## TiAl₃ [I4/mmm, #139], complex of an aluminum-site vacancy and an oxygen interstitial defect, vacancy on the 4d Al site, in a hole beside the vacant site, D022 structure
DFT (r2SCAN) results
remark: not checked against measurements
formation energy relative to the most stable O site in the extreme Al-rich limit, where a native defect has zero formation energy: 2.33 eV
formation energy relative to the most stable O site in the extreme Ti-rich limit, where a native defect has zero formation energy: 1.14 eV
formation energy above that of the most favorable O site, for chemical potentials at the middle of their allowed range: 1.47 eV

## AlCu₃ [Pmmn, #59], complex of a copper-site vacancy and an oxygen interstitial defect, V_Cu(4e), a shorter than b
DFT-PBEsol results
remark: not checked against measurements; a lower pair with a displaced host atom isn't counted
formation energy relative to the most stable O site in the extreme Cu-rich limit, where a native defect has zero formation energy: 0.20 eV
formation energy relative to the most stable O site in the extreme Al-rich limit, where a native defect has zero formation energy: 0.06 eV
formation energy above that of the most favorable O site, for chemical potentials at the middle of their allowed range: 0.10 eV

## YSi [Cmcm, #63], complex of a silicon-site vacancy and an oxygen interstitial defect
DFT-PBEsol results
remark: not checked against measurements
formation energy relative to the most stable O site in the extreme Y-rich limit, where a native defect has zero formation energy: 0.00 eV
formation energy relative to the most stable O site in the extreme Si-rich limit, where a native defect has zero formation energy: 2.70 eV
formation energy above that of the most favorable O site, for chemical potentials at the middle of their allowed range: 0.91 eV

## Al2Ca [Fd-3m], interstitial O next to a vacancy of Al
DFT (r2SCAN) results
remark: not checked against measurements
formation energy relative to the most stable O site in the extreme Al-rich limit, where a native defect has zero formation energy: 1.51 eV
formation energy relative to the most stable O site in the extreme Ca-rich limit, where a native defect has zero formation energy: 0.37 eV
formation energy above that of the most favorable O site, for chemical potentials at the middle of their allowed range: 0.94 eV